Calculated properties

r²SCAN+rVV10 predicts that K1 P1 Pb1 (#186) has a volume of 30.6 Å³/atom.